DFT results

a regular Si-Si bond with added H near the interface of SiO2 on relaxed Si0.5Ge0.5(001) (0.7 Å into the Si0.5Ge0.5 from interface 2) was studied in HSE06 (remark: one site in one model; the passivant doesn't stay bonded at the defect; not checked against measurements), where its binding energy (positive if bound) relative to interstitial H 8.6 Å into the Si₀.₅Ge₀.₅, Fermi level at the CBM of Si₀.₅Ge₀.₅ equals 0.23 eV.